First-principles data

Crystal; Symmetry; Case; Theory; Exfoliation energy (HSE06, no vdW correction) [meV/Å²]
Ba2FeO3I; P4/nmm; scheme: MBD-FI, parts: layers; HSE06 without dispersion (on r²SCAN+rVV10's structures); -1.6
trigonal NbCrInO7; P-3; scheme: MBD-FI, parts: layers; HSE06 without dispersion (on r²SCAN+rVV10's structures); -2.9
γ-aluminium oxide hydroxide; Cmc21; scheme: MBD-FI, parts: layers; HSE06 without dispersion (on r²SCAN+rVV10's structures); 32.8
hexagonal Al2BiO3F3; P63cm; scheme: MBD-FI, parts: layers; HSE06 without dispersion (on r²SCAN+D4's structures); 36.2
TaTe2; C2/c; scheme: MBD-FI, parts: layers; HSE06 without dispersion (on r²SCAN+D4's structures); -0.7
HfTe3; P21/m; scheme: MBD-FI, parts: layers; HSE06 without dispersion (on r²SCAN+D4's structures); 3.0